First-principles data

Zr3GeO8 (space group I-42m), wavelength: 589 / HSE06 with independent particles / HSE06 absorption coefficient at 589 nm: 0 per μm / HSE06 high-frequency dielectric constant in the independent-particle approximation: 4.19 / Abbe number from the HSE06 band structure: 44.2
Mo2O9Zn3 (space group P2_1/m) / r2SCAN+U / formation energy from the elements: -1.86 eV/atom
STi2 (space group Pnnm) / r2SCAN meta-GGA / elastic shear modulus: 92 GPa / E: 232 GPa
GaK3O8V2 (space group P-3m1) / HSE06 hybrid DFT / calculated bandgap: 4.98 eV
AsRuTe (space group P2_1/c) / r2SCAN+rVV10 / mass density: 8.52 g/cm^3 / energy relative to competing phases: -51 meV atom⁻¹ / E_coh per atom: 4.58 eV/atom [expt.: density 8.58 g/cm³ (arsenopyrite type, 298 K, X-ray density)]
CuSb4Y2 (space group C2/m) / r2SCAN+rVV10 / incompressibility: 72 GPa
Mn2Zn5 (space group C2/c) / r2SCAN meta-GGA / formation energy from the elements: -0.06 eV/atom
InO6Y3 (space group Ia-3) / r2SCAN+rVV10 / mass density: 5.50 g/cm^3 / energy relative to competing phases: 31 meV atom⁻¹ / E_coh per atom: 6.65 eV/atom
Pd3Te2 (space group Cmcm), (110) surface / the study of adsorption in BEEF-vdW (on RPBE's structures) / BEEF-vdW ensemble uncertainty in the H adsorption energy: 0.10 eV / BEEF-vdW ensemble uncertainty in the S adsorption energy: 0.16 eV / spread of the difference between the H* and S* binding energies across the BEEF-vdW ensemble: 0.09 eV
AsGeSe (space group P222_1) / r2SCAN+rVV10 / formation energy from the elements: -0.20 eV/atom
Pr15ScI16O80 (space group C2) / HSE06 hybrid DFT (remark: 4f levels left out) / calculated band gap including spin-orbit coupling: 3.14 eV
Ca5Sn2As6 (space group Pbam) / HSE06 hybrid DFT / calculated E_g^dir: 0.90 eV / calculated band gap including spin-orbit coupling: 0.79 eV